First-principles data

r2SCAN+rVV10 run on hexagonal WN(10-12)/perovskite KMgH3(100) finished: shortest distance across = 1.80 Å
r2SCAN+rVV10 run on tetragonal NbAs(001)/cubic ZnSe(100) finished: shortest distance across = 2.66 Å, interface dipole = -0.70 eV
r2SCAN+rVV10 run on Pbcn Mo2C(010) on F-43m CdS(110) finished: shortest distance across = 2.18 Å, interface dipole = -0.24 eV
r2SCAN+rVV10 run on rhombohedral Bi(01-12)/pyrochlore Ca2Ta2O7(100) finished: shortest distance across = 2.66 Å, interface dipole = 0.02 eV
r2SCAN+rVV10 run on hexagonal Pd2Si(10-10)/cubic GeTe(100) finished: shortest distance across = 2.49 Å
r2SCAN+rVV10 run on orthorhombic Mo2C(010)/orthorhombic GeSe(100) finished: shortest distance across = 2.00 Å, interface dipole = 0.53 eV
r2SCAN+rVV10 run on P3121 BiPO4(10-10) on P-3m1 HfS2(0001) finished: shortest distance across = 2.94 Å
r2SCAN+rVV10 run on cubic BAs(100)/tetragonal LaOCl(001) finished: shortest distance across = 2.13 Å
r2SCAN+rVV10 run on cubic Cu3TaSe4(110)/cubic SiC2N4(110) finished: shortest distance across = 1.93 Å
r2SCAN+rVV10 run on P63/mmc Hf(10-11) on P3121 GeO2(10-10) finished: shortest distance across = 1.98 Å, interface dipole = -0.96 eV
r2SCAN+rVV10 run on orthorhombic BaAu2P4(001)/cubic InSb(110) finished: shortest distance across = 2.81 Å
r2SCAN+rVV10 run on hexagonal Pd2Si(10-10)/cubic GaAs(110) finished: shortest distance across = 2.46 Å, interface dipole = 0.05 eV
r2SCAN+rVV10 run on Pnnm CuSe2(010) on P3121 GeO2(10-10) finished: shortest distance across = 1.94 Å, interface dipole = -0.78 eV